Calculated properties

Task: estimate the LAK on r2SCAN geometries result for an In atom (bonded to 6 O; to 5 O without the defect; 3.72 Å from the defect) at an O vacancy (charge +2; the missing O was bonded to 2 In and 2 Zn; nearest metals Zn at 2.4 Å, In at 2.6 Å, Zn at 2.6 Å, In at 2.7 Å and In at 3.3 Å) in amorphous indium gallium zinc oxide with an atomic ratio of In:Ga:Zn = 5:1:3 (remark: such values missed their lab check, which had only other elements; a learned potential made the glass; includes a lasting rearrangement of the glass; the sign means little, as η is near 1).
Answer: nuclear quadrupole interaction constant C_Q(¹¹⁵In) 364 MHz

Q: What does DD-PBE0 on HSE06 geometries give for a pair made of a substitutional fluorine impurity at the oxygen site and a substitutional nitrogen impurity at the oxygen site in C-type yttrium oxide (charge +1, spin 1/2, about C1 symmetry, nucleus: Y with 4 O at 2.16 to 2.30 Å, 1 N at 2.31 Å and 1 F at 2.53 Å, 2.31 Å from the atom with the most spin) (remark: the isotropic part lacks core polarization)?
A: The A_iso(⁸⁹Y) is 8.56 MHz and the Y-89 axial HFCC b (A∥ = a_iso + 2b) is -0.21 MHz.

Q: What does r2SCAN give for a Ga atom (bonded to 4 O; 3.56 Å from the defect) at an O vacancy (charge +2; the missing O was bonded to 1 In and 2 Ga; nearest metals In at 2.3 Å, Ga at 2.3 Å, Ga at 2.4 Å, In at 2.9 Å and In at 3.4 Å) in amorphous indium gallium zinc oxide with an atomic ratio of In:Ga:Zn = 3:2:1 (remark: such values missed their lab check; a learned potential made the glass; includes a lasting rearrangement of the glass)?
A: The ⁷¹Ga NMR quadrupolar coupling parameter C_Q is -17.6 MHz and the EFG asymmetry parameter η is 0.77.

Task: estimate the binary-encounter-Bethe (BEB) theory on Hartree-Fock orbitals with an ωB97M-V threshold result for gaseous GeMe(OMe) (name: methoxo(methyl)germanium) (remark: this method missed its lab check).
Answer: σ_max (total electron-impact ionization) 10.8 Å²

Task: estimate the r2SCAN result for a pair made of a substitutional sulfur impurity at the oxygen site and a substitutional titanium impurity at the hafnium site in monoclinic hafnium oxide (O site (3 × Hf, 2.04–2.14 Å), q = +2) (remark: such values missed their lab check).
Answer: initial-state O 1s ΔBE referenced to the defect-free host (1 atom, distance to defect center 3.3 Å, algebraic minimum over 2 nonequivalent sites at that distance) 0.63 eV, O 1s BE(defective) − BE(pristine), initial state only, single atom, higher-valued of 2 kinds of site at 3.3 Å from the defect centre 0.76 eV, initial-state O 1s ΔBE referenced to the defect-free host (1 atom, distance to defect center 3.5 Å, algebraic minimum over 2 nonequivalent sites at that distance) 0.20 eV, O 1s BE(defective) − BE(pristine), initial state only, single atom, higher-valued of 2 kinds of site at 3.5 Å from the defect centre 0.26 eV, initial-state ΔBE(O 1s) vs. defect-free crystal (single atom at r = 3.6 Å from defect center) 0.48 eV and initial-state ΔBE(O 1s) vs. defect-free crystal (single atom at r = 4.8 Å from defect center) 0.67 eV

Q: What does r2SCAN give for As on Ga's site with added H near the interface of Al2O3 on As-terminated In0.5Ga0.5As(001) (2.3 Å into the In0.5Ga0.5As from its upper (001) interface with Al2O3, arsenic-terminated (interface 1)) (remark: one site in one model; not checked against measurements)?
A: The H binding energy at fixed charge state q = +1 (free-atom reference, positive = bound) is 2.53 eV, the H binding energy at fixed charge state q = 0 (free-atom reference, positive = bound) is 1.90 eV, the H binding energy at fixed charge state q = -1 (free-atom reference, positive = bound) is 2.57 eV, the energy gain upon attaching an isolated hydrogen atom with the electron chemical potential at the VBM of In0.5Ga0.5As is 2.53 eV, the binding energy with respect to free atomic hydrogen for a mid-gap Fermi level in In0.5Ga0.5As (positive means favourable) is 2.45 eV and the H binding energy Eb (free-atom reference, positive if bound, EF at the In0.5Ga0.5As CBM) is 2.36 eV.

Task: estimate the HSE06 on r2SCAN geometries result for an In atom (neighbours O at 2.08, 2.10 and 2.24 Å; H at 1.68 Å; nearest metal In at 3.37 Å; 1.68 Å from the defect) at an O vacancy with one H 2.4 Å away (charge 0; as H on metal; the missing O was bonded to 2 In and 1 Zn; the metals nearest to the vacant site are In at 1.9 Å, In at 2.3 Å, Zn at 2.4 Å, In at 3.2 Å and Zn at 3.3 Å) in InGaZnO4 in a low-density amorphous state at 5.53 g/cm³ (remark: a learned potential made the glass; this form is never the stable one in HSE06).
Answer: s-like net spin within the atom's PAW radius -0.005 electrons, spin-up minus spin-down p occupancy of the atom's PAW sphere 0.003 electrons and l = 2 spin population in the atom's PAW augmentation sphere 0.005 electrons

Task: estimate the HSE06 on r2SCAN geometries result for an O atom (bonded to 3 Ga; 3.11 Å from the defect) at an O vacancy holding one H (charge +1; as H on metal; the missing O was bonded to 3 Ga; nearest metals Ga at 1.7 Å, Ga at 1.9 Å, Ga at 2.8 Å, Ga at 2.9 Å and Ga at 3.2 Å) in a-Ga2O3 (remark: such values missed their lab check; a learned potential made the glass).
Answer: ¹⁷O quadrupolar coupling constant C_Q 6.33 MHz

Task: estimate the ωB97M-V/SMD//B3LYP-D4 with no outer waters result for [Mn(C2H7O7P2)(H2O)4]⁺(aq) (octahedral, sextet, ligand bound by 2 phosphoryl O, protonated at alcohol O and phosphoryl O ×3; ligand, in any protonation state: 1-hydroxyethane-1,1-diphosphonate).
Answer: intrinsic atomic orbital partial charge on manganese 1.46 e, ligand IAO charge, 1-hydroxyethane-1,1-diphosphonate -0.72 e, mean IAO partial charge on the H₂O ligands 0.07 e, maximum hydrogen IAO charge 0.450 e and electron spin population at the manganese centre 4.80

Q: What does r2SCAN+rVV10 give for the etch step H2O2(g) → H2O (near the surface, with no covalent bond to it) + O (on the site's own Si and its neighbour H), with the surface's Si-H (the named bond) parted (the first reaction of H2O2 near the Si-H end group's bond of (*Si)(*SiH)2SiH) on Si(110), with one H on each top Si atom (1.25 nm² cell) (remark: not checked against measurements)?
A: The pre-reaction adsorption energy (negative = favorable) is -0.22 eV and the reaction energy ΔEr (product relative to isolated reactants) is -4.49 eV.

Task: estimate the DD-RSH-CAM result for Ce on Al's site in MgAl2O4 spinel [Fd-3m] (remark: less sure for a partly filled d or f shell; the host's gap may be too wide; not checked against measurements).
Answer: (0/+) defect level above the top of the valence band 5.20 eV, (0/+) defect level below the bottom of the conduction band 4.04 eV, (−/0) defect level above the top of the valence band 8.52 eV and (−/0) defect level below the bottom of the conduction band 0.72 eV

Task: estimate the r2SCAN+rVV10 result for the Ir(111) surface carrying 11.8 adsorbed hydrogen atoms per nm², with no termination before adsorption (periodic surface cell, 0.76 nm² in area) (remark: from a provisional projection).
Answer: mean ICOHP per intact Ir–Ir back bond in the modified surface, surface Ir carrying 1 added H -1.43 eV